First-principles data

At the PBE0-D3(BJ)//ωB97X-D3(BJ) level, the gas-phase dissociative electron attachment e⁻ + SiO(OH)2 → Si(OH)2 + O⁻ (remark: not checked against measurements) shows a thermochemical threshold at 0 K of 4.24 eV.
According to optB88-vdW//rev-vdW-DF2, the elementary step CH3CH(CH3)NC(CH3)NC(CH2)CH3* + * → CH3CH(CH3)NC(CH3)NC(CH2)CH2* + H* on Cu(111) (remark: the same calculation in rev-vdW-DF2 missed its lab check) has a forward barrier Ea,fwd, referenced to the adsorbed reactant of 1.12 eV.
At the ωB97M-V/C-PCM//B3LYP-D4 level, the wet-etch step in which HCl in water breaks the Si-O bond of the SiO2 cluster model Si(OH)2F-OSi(OH)3 (3 further explicit waters, etchant at 1 mol/L, its parts already together, associative path) (remark: this method missed its lab check; in ωB97M-V/SMD it lies below a neighboring minimum, so is no barrier from that side) shows a Gibbs free energy of the first transition state (Si-Cl bond formation and H transfer) relative to the separated reactants at 25 °C of 73.4 kJ mol⁻¹.
At the r2SCAN level, an O atom (bonded to 1 Ga and 3 Zn; 3.43 Å from the defect) at an O vacancy (charge 0; the missing O was bonded to 1 In, 1 Ga and 2 Zn; nearest metals Ga at 1.6 Å, Zn at 1.7 Å, In at 2.4 Å, Zn at 2.6 Å and Zn at 3.3 Å) in a-In–Ga–Zn–O with cation ratio In:Ga:Zn = 1:1:4 (remark: not checked against measurements; a learned potential made the glass; with the core hole its sign may differ) shows an O 1s XPS binding energy shift (initial-state approximation) referenced to the mean of all O sites in the defect-free film of 0.36 eV and an O 1s binding energy shift in the initial-state approximation, relative to the same atom without the defect of -0.17 eV.
According to r2SCAN-D4/SMD//B3LYP-D4 with 12 explicit outer waters, the complexation reaction [MoF3(H2O)3] + F⁻ ⇌ [MoF4(H2O)2]⁻ + H2O in aqueous solution (remark: the same calculation in ωB97M-V/SMD missed its lab check; the method's mean absolute error on like measurements is 1.9 log units) has a decadic logarithm of the complexation constant at 25 °C of -2.0.
At the optB88-vdW//r2SCAN+rVV10 level, thiophene adsorbed on bare W(110) (1.13 nm² cell) (remark: not checked against measurements) shows a molecular adsorption energy, E(surface + molecule) − E(surface) − E(molecule) of -2.54 eV.
According to ωB97M-V/SMD//B3LYP-D4, the rupture of the Si–O bond of the HSQ model compound SiH(OH)2–OSiH3 by the combined action of HF and H3O⁺ in aqueous media (3 further explicit waters, etchant at 1 mol/L, its parts already together, associative path) (remark: this method missed its lab check; in ωB97M-V/SMD it lies below a neighboring minimum, so is no barrier from that side) has a Gibbs free energy change from the isolated reactants to transition state 3 (silicon–oxygen bond scission) at 25 °C of 32.8 kJ mol⁻¹.
At the LAK ΔSCF on r2SCAN geometries level, a random atom in a-In–Ga–Zn–O with cation ratio In:Ga:Zn = 3:1:1 (defect-free) (remark: not checked against measurements; a learned potential made the glass) shows an O 1s core-level shift (CLS) averaged over the 5 sites with 3 In as bonded neighbours and referenced to the mean O binding energy in the defect-free film of -0.42 eV, a relative O 1s binding energy (O mean in the defect-free film set to zero), mean across the 7 sites with 3 In + 1 Ga coordination of 0.29 eV, an O 1s core-level shift (CLS) averaged over the 4 sites with 4 In as bonded neighbours and referenced to the mean O binding energy in the defect-free film of -0.06 eV, a Zn 2p BE shift vs. the defect-free film's Zn mean (average of 8 sites) of -0.10 eV, a Zn 2p core-level shift (CLS) from the mean Zn 2p BE of the defect-free film, minimum across 8 sites of -0.31 eV and a Zn 2p chemical shift with respect to the average Zn 2p binding energy in the defect-free film, highest of 8 sites of 0.09 eV.